{"compound": "reaction HCOOH* → COOH* + H* on Ru(101̄5) precovered with 2.2 TMM per nm²", "system": "1.35 nm² cell, tmm: trimethylenemethane", "method": "harmonic transition-state theory on optB88-vdW//rev-vdW-DF2", "remark": "the same calculation in rev-vdW-DF2 missed its lab check on clean surfaces' barriers; the layer rearranges into a lower form than its reference; the layer has a lower arrangement that the search missed; the barrier may be too high, as the path starts above the reactants' lowest state; counts from the reactant's rearranged layer; the top may be too high, as its layer is in a higher form than the reactant's; the search may have missed a lower arrangement of the layer", "log10 of the backward rate constant in s⁻¹ (300 °C, per site at unit coverages)": 3.0}
{"compound": "dissociation of adsorbed BH₂OC(CF₃)(CHC(CF₃)(O)) into adsorbed BHOC(CF₃)(CHC(CF₃)(O)) and an adsorbed H atom on the (211) surface of Ir", "method": "harmonic transition-state theory on RPBE//rev-vdW-DF2", "remark": "the barrier may be far too high, as the path may not begin at the reactant's lowest pose", "log10 of the backward rate constant in s⁻¹ (300 °C, per site at unit coverages)": 1.5, "log10 of the reaction probability per collision from the gas (300 °C)": -2.8}